First-principles data

| formula | space group | system | theory | result |
|---|---|---|---|---|
| ordered Na0.5Li0.5C | C2/c | - | GGA-PBE | volume 15.1 Å³ per atom |
| SnCdSe2 | R3m | - | DFT-LDA | mean electron mass 0.13 electron masses |
| AgLaO2 | P6_3/mmc | at 10 GPa | HSE06@PBE | calculated band gap 4.27 eV |
| NbTaY2O8 | P2 | at 4 GPa | GGA-PBE | volume 12.2 Å³ per atom |